r²SCAN+rVV10 gives anatase TiO2 with 1 La for Ti and 1 Sb for Ti in 16 formula units (lowest arrangement found, stress-free, space group P1) (remark: not checked against measurements; functionals give different space groups) an ECN of Sb of 6, a largest antimony shift from the ideal position of 0.06 angstrom, a mean distance between lanthanum and its coordinating neighbours of 2.308 angstrom, a shortest La–ligand distance of 2.233 angstrom, an ECN of La of 5.8 and a largest lanthanum shift from the ideal position of 0.16 angstrom.